DFT results

1. reaction Zr(N(CH3)2)(Cp)* → Zr(N(CH3)2)* + (Cp)* on Al-terminated D023-ZrAl3(110): optB88-vdW//rev-vdW-DF2 (remark: the same calculation in rev-vdW-DF2 missed its lab check) activation barrier from the adsorbed reactant 2.19 eV
2. the reaction Si2H6* → SiH3SiH2* + H* on Ni-terminated δ-Ni2Si(100) (axes b < a < c) precovered with 2.9 CH2CHCH2 per nm², 1.05 nm² cell: optB88-vdW//rev-vdW-DF2 (remark: the same calculation in rev-vdW-DF2 missed its lab check on clean surfaces' barriers; the layer rearranges into a higher form than its reference, and a lower one may exist; it may split as it lands) activation barrier from the adsorbed reactant 0.06 eV
3. dissociation of Mo(acac)2* into Mo(CH3C(O)CHC(CH2)O)(acac)* and H* on the Mo(111) surface, acac: acetylacetonate: r2SCAN+rVV10//rev-vdW-DF2 (remark: the same calculation in rev-vdW-DF2 missed its lab check) activation barrier from the adsorbed reactant 0.76 eV
4. reaction Co(acac)3* → Co(CH3C(O)CHC(CH2)O)(acac)2* + H* on Co/Si-terminated CoSi(100) precovered with 3.8 I per nm², 1.56 nm² cell, acac: acetylacetonate: RPBE//rev-vdW-DF2 (remark: the search may have missed a lower arrangement of the layer; the reactant is unbound in this method, so this means little) activation barrier from the adsorbed reactant 1.24 eV
5. F atom transfer from adsorbed Al(CH3)F to the Al-terminated NiAl(100) surface, leaving Al(CH3)*: r2SCAN+rVV10//rev-vdW-DF2 (remark: the same calculation in rev-vdW-DF2 missed its lab check) activation barrier from the adsorbed reactant 0.51 eV
6. the reaction CCH2CHCCCHCHC* → CCHCHCCCHCHC* + H* on Ir(100): optB88-vdW//rev-vdW-DF2 (remark: the same calculation in rev-vdW-DF2 missed its lab check) activation barrier from the adsorbed reactant 0.87 eV
7. decomposition of *RhH(PF3)4 to *RhH(PF3)3 and *PF3 on NH-modified Rh(111) (NH coverage 5.7 nm⁻²), A = 1.57 nm²: rev-vdW-DF2 (remark: this method missed its lab check on clean surfaces' barriers; an adsorbed state may be short-lived) activation barrier from the adsorbed reactant 0.15 eV
8. the reaction C2H6* → 2 CH3* on Si-terminated Mo5Si3(110): r2SCAN+rVV10//rev-vdW-DF2 (remark: the same calculation in rev-vdW-DF2 missed its lab check) activation barrier from the adsorbed reactant 2.53 eV, energy of the transition state relative to the gas-phase reactant 2.27 eV
9. CH3CH* → CH3C* + H* on the Ni/Si-terminated NiSi(010) surface (lattice parameters b < a < c): optB88-vdW//rev-vdW-DF2 (remark: the same calculation in rev-vdW-DF2 missed its lab check) activation barrier from the adsorbed reactant 0.90 eV
10. SiH2I2* → SiHI2* + H* step on PtSi(011) with Si termination, axes b < a < c, and 10.1 F per nm² preadsorbed, A = 1.58 nm²: rev-vdW-DF2 (remark: this method missed its lab check on clean surfaces' barriers; the surface itself rearranges; the layer rearranges into a lower form than its reference; an adsorbed state may be short-lived; it may split as it lands; the layer has a lower arrangement that the search missed; counts from the reactant's rearranged layer; the top may be too high, as its layer is in a higher form than the reactant's; may include a further rebuilding of the surface) activation barrier from the adsorbed reactant 0.30 eV
11. reaction Al(CH3CH(CH2)CH3)3* → Al(CH3CH(CH2)CH3)2* + CH3CH(CH2)CH3* on Al-terminated RuAl(100) precovered with 6.2 CO per nm², A = 1.61 nm²: r2SCAN+rVV10//rev-vdW-DF2 (remark: the same calculation in rev-vdW-DF2 missed its lab check on clean surfaces' barriers; the layer rearranges into a higher form than its reference, and a lower one may exist; an adsorbed state may be short-lived; the barrier may be far too high, as the path may not begin at the reactant's lowest pose; only an estimate, as no saddle converged) activation barrier from the adsorbed reactant 1.35 eV
12. the reaction Cu(hfac)(vtms)* → Cu(CF3C(O)CC(CF3)O)(vtms)* + H* on Al-terminated θ-CuAl2(001) precovered with 21.9 Cu per nm², 1.83 nm² cell, hfac: hexafluoroacetylacetonate, vtms: vinyltrimethylsilane, SiC5H12: RPBE//rev-vdW-DF2 (remark: the surface itself rearranges; the layer rearranges into a lower form than its reference; it may split as it lands; counts from the reactant's rearranged layer; the top may be too high, as its layer is in a higher form than the reactant's; the layer is metastable; the reactant is unbound in this method, so this means little) activation barrier from the adsorbed reactant 1.75 eV
13. reaction SiH2I2* → SiH2I* + I* on Si-terminated TaSi2(10-12) precovered with 3.9 N(CH3)2 per nm², A = 1.53 nm²: r2SCAN+rVV10//rev-vdW-DF2 (remark: the same calculation in rev-vdW-DF2 missed its lab check on clean surfaces' barriers; an adsorbed state may be short-lived; it may split as it lands; the layer rearranges into a higher form than its reference, and a lower one may exist; only an estimate, as no saddle converged) activation barrier from the adsorbed reactant 0.78 eV
14. Cl transfer from adsorbed SiHCl3 to the surface, leaving adsorbed SiHCl2, on Si-terminated C54-TiSi2(111) already bearing 4.4 CH3CH(CH3)O per square nanometer, A = 1.36 nm²: rev-vdW-DF2 (remark: this method missed its lab check on clean surfaces' barriers; the surface itself rearranges; the layer rearranges into a lower form than its reference; the layer has a lower arrangement that the search missed; counts from the reactant's rearranged layer; the search may have missed a lower arrangement of the layer; the barrier may be too low, as DFT didn't follow the whole path; a lower path may have been missed) activation barrier from the adsorbed reactant 1.72 eV
15. reaction Si2Cl6* → 2 SiCl3* on Si-terminated tetragonal MoSi2(112) precovered with 3.0 (Cp) per nm², A = 1.65 nm²: rev-vdW-DF2 (remark: this method missed its lab check on clean surfaces' barriers; the surface itself rearranges; the layer rearranges into a higher form than its reference, and a lower one may exist; the search may have missed a lower arrangement of the layer; DFT didn't follow the whole path; further bonds break past the saddle) activation barrier from the adsorbed reactant 1.98 eV, energy of the transition state relative to the gas-phase reactant 1.37 eV
16. the reaction Hf(MeCp)(NH2)* → Hf(MeCp)* + NH2* on Hf/N-terminated HfN(100): rev-vdW-DF2 (remark: this method missed its lab check) activation barrier from the adsorbed reactant 1.48 eV
17. Ta(CH3)Cl2(ads) → TaCl2(ads) + CH3(ads) on ε-TaN(10-11) (N termination): r2SCAN+rVV10//rev-vdW-DF2 (remark: the same calculation in rev-vdW-DF2 missed its lab check) activation barrier from the adsorbed reactant 0.81 eV
18. surface reaction AlH(CH3)2_ad → Al(CH3)2_ad + H_ad on Al-terminated Al3Ta(110) in the presence of 8.6 coadsorbed Cl per nm², A = 1.4 nm²: RPBE//rev-vdW-DF2 (remark: the surface itself rearranges; the layer rearranges into a lower form than its reference; the layer has a lower arrangement that the search missed; counts from the reactant's rearranged layer; may include a further rebuilding of the surface; the barrier may be too low, as DFT didn't follow the whole path; the reactant is unbound in this method, so this means little) activation barrier from the adsorbed reactant 0.09 eV
19. the reaction Ni(CH2CHCH2)(Cp)* → Ni(cyclo[CCHCHCHCH])(CH2CHCH2)* + H* on Si-terminated NiSi2(111) precovered with 15.6 Ni per nm², 1.15 nm² cell: RPBE//rev-vdW-DF2 activation barrier from the adsorbed reactant 1.02 eV, energy of the transition state relative to the gas-phase reactant 0.68 eV
20. dissociation of adsorbed Al(CH3)3F into adsorbed Al(CH3)3 and F on Pt(111): r2SCAN+rVV10//rev-vdW-DF2 (remark: the same calculation in rev-vdW-DF2 missed its lab check; a bond is so stretched that an adsorbate may be little more than its pieces; the top lies below the separated reactants or products) activation barrier from the adsorbed reactant 1.78 eV
21. SiH3N(CH3)2* → SiH2N(CH3)2* + H* over RuSi(110) in the CsCl structure type, Ru/Si-terminated, carrying 3.1 PF3/nm², A = 0.97 nm²: rev-vdW-DF2 (remark: this method missed its lab check on clean surfaces' barriers) activation barrier from the adsorbed reactant 0.25 eV, energy of the transition state relative to the gas-phase reactant -1.30 eV, energy of the transition state less that on the clean surface, both relative to the gas 0.68 eV
22. CH3CH(CH3)NCCH2* → CH3C(CH3)NCCH2* + H* on Al/Cu-terminated η2-CuAl(001) (axes b < c < a): optB88-vdW//rev-vdW-DF2 (remark: the same calculation in rev-vdW-DF2 missed its lab check) activation barrier from the adsorbed reactant 0.91 eV, energy of the transition state relative to the gas-phase reactant -1.95 eV
23. reaction Ru(EtCp)(dmpd)* → Ru(CH3C(CH)CHC(CH2)CH3)(EtCp)* + H* on Ru(10-15) precovered with 1.2 (EtCp) per nm², 1.69 nm² cell, dmpd: 2,4-dimethylpentadienyl: r2SCAN+rVV10//rev-vdW-DF2 (remark: the same calculation in rev-vdW-DF2 missed its lab check on clean surfaces' barriers) activation barrier from the adsorbed reactant 0.40 eV, energy of the transition state relative to the gas-phase reactant -3.87 eV, energy of the transition state less that on the clean surface, both relative to the gas 0.47 eV
24. reaction AlH3(N(CH3)3)* → AlH3* + N(CH3)3* on Al/Ir-terminated IrAl(110) precovered with 3.9 Al per nm², A = 1.02 nm²: r2SCAN+rVV10//rev-vdW-DF2 (remark: the same calculation in rev-vdW-DF2 missed its lab check on clean surfaces' barriers; the surface itself rearranges; the barrier may be far too high, as the path may not begin at the reactant's lowest pose; only an estimate, as no saddle converged) activation barrier from the adsorbed reactant 0.89 eV